Calculated properties

Q: What does PET-MAD, harmonic (on a structure that the potential relaxed and DFT didn't) give for AgCd₃RbTe₄ (Cm, monoclinic) (element: Rb)?
A: The frequency of the softest zone-centre optic mode with a machine-learning interatomic potential (negative when imaginary) is 5 1/cm, the maximum phonon frequency at Γ from a machine-learned interatomic potential (no NAC) is 169 1/cm, the lowest phonon frequency at cell-doubling wavevectors from a machine-learning potential (negative if imaginary) is -10 1/cm, the largest imaginary phonon frequency from a machine-learning potential (given as negative, 0 if none) is -10 1/cm and the MLIP maximum phonon frequency is 177 1/cm.

Q: What does a learned potential, harmonic, on a structure that the potential relaxed and DFT didn't give for CaSr₂ (Pnma, orthorhombic) (element: Sr)?
A: The frequency of the softest zone-centre optic mode with a machine-learning interatomic potential (negative when imaginary) is 32 1/cm, the maximum phonon frequency at Γ from a machine-learned interatomic potential (no NAC) is 131 1/cm, the lowest phonon frequency at cell-doubling wavevectors from a machine-learning potential (negative if imaginary) is 17 1/cm, the largest imaginary phonon frequency from a machine-learning potential (given as negative, 0 if none) is 0 1/cm, the MLIP maximum phonon frequency is 131 1/cm and the ⟨ω_ph⟩ (ML potential) is 84 1/cm.

Q: What does a learned potential, harmonic, on a structure that the potential relaxed and DFT didn't give for KRh₂Te₂ (I4/mmm, tetragonal) (element: Te)?
A: The frequency of the softest zone-centre optic mode with a machine-learning interatomic potential (negative when imaginary) is 71 1/cm, the maximum phonon frequency at Γ from a machine-learned interatomic potential (no NAC) is 212 1/cm, the lowest phonon frequency at cell-doubling wavevectors from a machine-learning potential (negative if imaginary) is -19 1/cm, the largest imaginary phonon frequency from a machine-learning potential (given as negative, 0 if none) is -19 1/cm and the MLIP maximum phonon frequency is 223 1/cm.

Q: What does PET-OMAD, harmonic (on a structure that the potential relaxed and DFT didn't) give for CsCuS (Cmcm, orthorhombic) (element: Cu)?
A: The frequency of the softest zone-centre optic mode with a machine-learning interatomic potential (negative when imaginary) is 34 1/cm, the maximum phonon frequency at Γ from a machine-learned interatomic potential (no NAC) is 426 1/cm, the lowest phonon frequency at cell-doubling wavevectors from a machine-learning potential (negative if imaginary) is 19 1/cm, the largest imaginary phonon frequency from a machine-learning potential (given as negative, 0 if none) is 0 1/cm, the MLIP maximum phonon frequency is 434 1/cm and the ⟨ω_ph⟩ (ML potential) is 135 1/cm.

Q: What does PET-MAD, harmonic, on a structure that the potential relaxed and DFT didn't give for Na₄O₇P₂ (P2₁2₁2₁, orthorhombic)?
A: The frequency of the softest zone-centre optic mode with a machine-learning interatomic potential (negative when imaginary) is 44 1/cm, the maximum phonon frequency at Γ from a machine-learned interatomic potential (no NAC) is 1165 1/cm, the lowest phonon frequency at cell-doubling wavevectors from a machine-learning potential (negative if imaginary) is 28 1/cm, the largest imaginary phonon frequency from a machine-learning potential (given as negative, 0 if none) is 0 1/cm, the MLIP maximum phonon frequency is 1187 1/cm and the ⟨ω_ph⟩ (ML potential) is 415 1/cm.

Q: What does a learned potential, harmonic, on a structure that the potential relaxed and DFT didn't give for GeIr₃Mg₂ (P6₃/mmc, hexagonal)?
A: The frequency of the softest zone-centre optic mode with a machine-learning interatomic potential (negative when imaginary) is 18 1/cm, the maximum phonon frequency at Γ from a machine-learned interatomic potential (no NAC) is 338 1/cm, the lowest phonon frequency at cell-doubling wavevectors from a machine-learning potential (negative if imaginary) is 17 1/cm, the largest imaginary phonon frequency from a machine-learning potential (given as negative, 0 if none) is 0 1/cm, the MLIP maximum phonon frequency is 338 1/cm and the ⟨ω_ph⟩ (ML potential) is 153 1/cm.

Task: estimate the a learned potential, harmonic, on a structure that the potential relaxed and DFT didn't result for Sc2ZrO5 (P-1).
Answer: frequency of the softest zone-centre optic mode with a machine-learning interatomic potential (negative when imaginary) 118 1/cm, maximum phonon frequency at Γ from a machine-learned interatomic potential (no NAC) 741 1/cm, lowest phonon frequency at cell-doubling wavevectors from a machine-learning potential (negative if imaginary) 71 1/cm, largest imaginary phonon frequency from a machine-learning potential (given as negative, 0 if none) 0 1/cm, MLIP maximum phonon frequency 814 1/cm and ⟨ω_ph⟩ (ML potential) 386 1/cm

Task: estimate the a learned potential, harmonic, on a structure that the potential relaxed and DFT didn't result for LaP₃O₉ (lanthanum metaphosphate) (C2/c, monoclinic).
Answer: frequency of the softest zone-centre optic mode with a machine-learning interatomic potential (negative when imaginary) -10 1/cm, maximum phonon frequency at Γ from a machine-learned interatomic potential (no NAC) 1297 1/cm, lowest phonon frequency at cell-doubling wavevectors from a machine-learning potential (negative if imaginary) -4 1/cm and MLIP maximum phonon frequency 1376 1/cm

Q: What does a learned potential, harmonic, on a structure that the potential relaxed and DFT didn't give for GeIr₂Se₃ (P2₁, monoclinic) (element: Ge)?
A: The frequency of the softest zone-centre optic mode with a machine-learning interatomic potential (negative when imaginary) is 112 1/cm, the maximum phonon frequency at Γ from a machine-learned interatomic potential (no NAC) is 279 1/cm, the lowest phonon frequency at cell-doubling wavevectors from a machine-learning potential (negative if imaginary) is 72 1/cm, the largest imaginary phonon frequency from a machine-learning potential (given as negative, 0 if none) is 0 1/cm, the MLIP maximum phonon frequency is 284 1/cm and the ⟨ω_ph⟩ (ML potential) is 196 1/cm.

Q: What does a learned potential, harmonic, on a structure that the potential relaxed and DFT didn't give for NaSn (I4₁/acd, tetragonal) (element: Na)?
A: The frequency of the softest zone-centre optic mode with a machine-learning interatomic potential (negative when imaginary) is 26 1/cm, the maximum phonon frequency at Γ from a machine-learned interatomic potential (no NAC) is 186 1/cm, the lowest phonon frequency at cell-doubling wavevectors from a machine-learning potential (negative if imaginary) is 17 1/cm, the largest imaginary phonon frequency from a machine-learning potential (given as negative, 0 if none) is 0 1/cm, the MLIP maximum phonon frequency is 186 1/cm and the ⟨ω_ph⟩ (ML potential) is 105 1/cm.

Task: estimate the PET-OMAD, harmonic (on a structure that the potential relaxed and DFT didn't) result for Na₂Pb₅Sn (P4/mmm, tetragonal).
Answer: frequency of the softest zone-centre optic mode with a machine-learning interatomic potential (negative when imaginary) 35 1/cm, maximum phonon frequency at Γ from a machine-learned interatomic potential (no NAC) 150 1/cm, lowest phonon frequency at cell-doubling wavevectors from a machine-learning potential (negative if imaginary) 21 1/cm, largest imaginary phonon frequency from a machine-learning potential (given as negative, 0 if none) 0 1/cm, MLIP maximum phonon frequency 153 1/cm and ⟨ω_ph⟩ (ML potential) 74 1/cm

Task: estimate the a learned potential, harmonic, on a structure that the potential relaxed and DFT didn't result for Be₂Br₃F (P3̄1m, trigonal).
Answer: frequency of the softest zone-centre optic mode with a machine-learning interatomic potential (negative when imaginary) 30 1/cm, maximum phonon frequency at Γ from a machine-learned interatomic potential (no NAC) 878 1/cm, lowest phonon frequency at cell-doubling wavevectors from a machine-learning potential (negative if imaginary) -4 1/cm and MLIP maximum phonon frequency 958 1/cm